Computed values

formula, system, theory, remark, result
CH3OH(ads) → CH2OH(ads) + H(ads) on acetylacetonate-covered Ir(111) (3.1 ligands/nm²), "1.61 nm² cell, acac: acetylacetonate", harmonic transition-state theory on rev-vdW-DF2, this method missed its lab check on clean surfaces' barriers; the layer has a lower arrangement that the search missed; the search may have missed a lower arrangement of the layer, "log10 k_f(200 °C) in s⁻¹ -2.5; log10 k_f(300 °C) in s⁻¹ -0.3; log10 k_f(400 °C) in s⁻¹ 1.3; log10 γ (reaction probability per gas-phase collision with the surface, no blocking by the layer, 300 °C) -12.6"
decomposition of adsorbed MoP(PF3)2 to adsorbed MoP(PF3) and PF3 over the Mo/N-terminated (001) surface of β-Mo2N, -, harmonic transition-state theory on optB88-vdW//rev-vdW-DF2, "the same calculation in rev-vdW-DF2 missed its lab check on barriers; the barrier may be too low, as DFT didn't follow the whole path", "log10 k_f(200 °C) in s⁻¹ 1.7; log10 k_f(300 °C) in s⁻¹ 3.7; log10 k_f(400 °C) in s⁻¹ 5.1; log10(k_rev/s⁻¹) at 300 °C, per site at unit coverages 3.3"
bromine transfer from SiBrCl* to the Sc/Si-terminated ScSi(010) surface (c < a < b axis convention) to give SiCl* and Br*, -, harmonic transition-state theory on optB88-vdW//rev-vdW-DF2, the same calculation in rev-vdW-DF2 missed its lab check on barriers; the saddle is mainly another motion than the bond's breaking, log10 k_f(200 °C) in s⁻¹ 12.2; log10 k_f(300 °C) in s⁻¹ 12.2; log10 k_f(400 °C) in s⁻¹ 12.2
elementary step SiH2N(CH3)2* → N(CH3)2* + SiH2* over Mo/Si-terminated MoSi2(110) (tetragonal phase), -, harmonic transition-state theory on rev-vdW-DF2, this method missed its lab check on barriers, "log10 k_f(200 °C) in s⁻¹ 7.1; log10 k_f(300 °C) in s⁻¹ 8.1; log10 k_f(400 °C) in s⁻¹ 8.8; log10(k_rev/s⁻¹) at 300 °C, per site at unit coverages 6.2"
surface decomposition of AlH2(acac)* to AlH(acac)* + H* on Pt(111), acac: acetylacetonate, harmonic transition-state theory on RPBE//rev-vdW-DF2, "the saddle is mainly another motion than the bond's breaking; the reactant is unbound in this method, so this means little", log10 k_f(200 °C) in s⁻¹ 10.8; log10 k_f(300 °C) in s⁻¹ 11.1; log10 k_f(400 °C) in s⁻¹ 11.3
decomposition of surface-bound NH3 to surface-bound NH2 and H on Mo(110) with 3.6 coadsorbed PF3 per nm², slab cell with a surface area of 1.12 nm², harmonic transition-state theory on r2SCAN+rVV10//rev-vdW-DF2, the same calculation in rev-vdW-DF2 missed its lab check on clean surfaces' barriers, "log10 k_f(200 °C) in s⁻¹ 4.5; log10 k_f(300 °C) in s⁻¹ 5.9; log10 k_f(400 °C) in s⁻¹ 6.9; log10(k_rev/s⁻¹) at 300 °C, per site at unit coverages -0.1"
AlH(CH3)2* → AlH(CH3)* + CH3* on CH2CHCH2-precovered (2.9 nm⁻²) Al/Ir-terminated IrAl(110), slab cell with a surface area of 1.02 nm², harmonic transition-state theory on optB88-vdW//rev-vdW-DF2, "the same calculation in rev-vdW-DF2 missed its lab check on clean surfaces' barriers; the barrier may be far too high, as the path may not begin at the reactant's lowest pose", "log10 k_f(200 °C) in s⁻¹ 0.4; log10 k_f(300 °C) in s⁻¹ 2.6; log10 k_f(400 °C) in s⁻¹ 4.1; log10 γ (reaction probability per gas-phase collision with the surface, no blocking by the layer, 300 °C) 0.0"
the reaction Ru(dmbd)(CO)3* → Ru(dmbd)(CO)2* + CO* on Ru(10-15) precovered with 5.9 CO per nm², "1.69 nm² cell, dmbd: 2,3-dimethylbutadiene", harmonic transition-state theory on optB88-vdW//rev-vdW-DF2, "the same calculation in rev-vdW-DF2 missed its lab check on clean surfaces' barriers; no saddle, and the path may rise further; may be too fast, as any rise to the separated fragments isn't counted", log10 k_f(200 °C) in s⁻¹ 10.0; log10 k_f(300 °C) in s⁻¹ 10.5; log10 k_f(400 °C) in s⁻¹ 10.8
O2 dissociation (O2* → 2 O*) on Rh(111) with 3.0 preadsorbed PF3 per nm², slab cell with a surface area of 1.01 nm², harmonic transition-state theory on optB88-vdW//rev-vdW-DF2, the same calculation in rev-vdW-DF2 missed its lab check on clean surfaces' barriers, "log10 k_f(200 °C) in s⁻¹ 12.4; log10 k_f(300 °C) in s⁻¹ 12.5; log10 k_f(400 °C) in s⁻¹ 12.6; log10(k_rev/s⁻¹) at 300 °C, per site at unit coverages -10.0"
Rh(CH2CHCH2)(CO)* → Rh(CO)* + CH2CHCH2* on AlCl-precovered (4.9 nm⁻²) Al/Rh-terminated RhAl(110), slab cell with a surface area of 1.01 nm², harmonic transition-state theory on RPBE//rev-vdW-DF2, an adsorbed state may be short-lived, log10 k_f(200 °C) in s⁻¹ 9.2; log10 k_f(300 °C) in s⁻¹ 9.9; log10 k_f(400 °C) in s⁻¹ 10.4
*SiI3N(CH3)2 → *SiI2N(CH3)2 + *I on Mo5Si3(110) (Si-terminated), -, harmonic transition-state theory on r2SCAN+rVV10//rev-vdW-DF2, the same calculation in rev-vdW-DF2 missed its lab check on barriers; no saddle was found on the path, "log10 k_f(200 °C) in s⁻¹ 12.4; log10 k_f(300 °C) in s⁻¹ 12.7; log10 k_f(400 °C) in s⁻¹ 12.9; log10(k_rev/s⁻¹) at 300 °C, per site at unit coverages -2.7; log10 γ at 300 °C, γ = reaction probability per gas-surface collision 0.0"
reaction C2* → 2 C* on Al/Co-terminated CoAl(110) precovered with 14.3 Al per nm², slab cell with a surface area of 0.91 nm², harmonic transition-state theory on r2SCAN+rVV10//rev-vdW-DF2, "the same calculation in rev-vdW-DF2 missed its lab check on clean surfaces' barriers; an adsorbed state may be short-lived; the barrier may be too high, as the path starts above the reactants' lowest state; the surface itself rearranges; the slab's lower magnetic state isn't used", log10 k_f(200 °C) in s⁻¹ 0.1; log10 k_f(300 °C) in s⁻¹ 2.4; log10 k_f(400 °C) in s⁻¹ 3.9
surface reaction SiH2I2* → SiHI2* + H* on silicon-terminated NiSi2(111) precovered with 7.8 CO/nm², slab cell with a surface area of 1.15 nm², harmonic transition-state theory on RPBE//rev-vdW-DF2, "the surface itself rearranges; the layer rearranges into a lower form than its reference; the layer has a lower arrangement that the search missed; counts from the reactant's rearranged layer; the top may be too high, as its layer is in a higher form than the reactant's; the layer is metastable; the reactant is unbound in this method, so this means little", log10 k_f(200 °C) in s⁻¹ 1.5; log10 k_f(300 °C) in s⁻¹ 3.4; log10 k_f(400 °C) in s⁻¹ 4.7
Ni(tmeda)Cl2* + AlH2* -> Ni(tmeda)Cl* + AlH2Cl* on the Al-terminated (10-11) surface of Ni2Al3, tmeda: tetramethylethylenediamine, harmonic transition-state theory on optB88-vdW//rev-vdW-DF2, "the same calculation in rev-vdW-DF2 missed its lab check on barriers; a lower path, on which other bonds change too, may exist", "200 °C forward rate constant per site at unit coverages, log10(k/s⁻¹) 7.1; 300 °C forward rate constant per site at unit coverages, log10(k/s⁻¹) 8.1; 400 °C forward rate constant per site at unit coverages, log10(k/s⁻¹) 8.9; log10(k_rev/s⁻¹) at 300 °C, per site at unit coverages 3.3"
reaction AlH3(N(CH3)3)* → AlH3* + N(CH3)3* on Al-terminated γ-TiAl(110) precovered with 3.7 N(CH3)2 per nm², slab cell with a surface area of 1.37 nm², harmonic transition-state theory on RPBE//rev-vdW-DF2, "the layer rearranges into a higher form than its reference, and a lower one may exist; an adsorbed state may be short-lived; the barrier may be far too high, as the path may not begin at the reactant's lowest pose; the barrier may be far too high, as the top wasn't joined to the reactant; no saddle, as the path falls straight to the products; may be too fast, as any rise to the separated fragments isn't counted; the reactant is unbound in this method, so this means little", log10 k_f(200 °C) in s⁻¹ 9.8; log10 k_f(300 °C) in s⁻¹ 10.3; log10 k_f(400 °C) in s⁻¹ 10.6
reaction Ni(CH2CHCH2)(Cp)* → Ni(CH2CHCH)(Cp)* + H* on Ni/Si-terminated NiSi(010) (axes b < a < c), -, harmonic transition-state theory on optB88-vdW//rev-vdW-DF2, the same calculation in rev-vdW-DF2 missed its lab check on barriers, "log10 k_f(200 °C) in s⁻¹ 5.6; log10 k_f(300 °C) in s⁻¹ 6.9; log10 k_f(400 °C) in s⁻¹ 7.9; log10 γ at 300 °C, γ = reaction probability per gas-surface collision 0.0"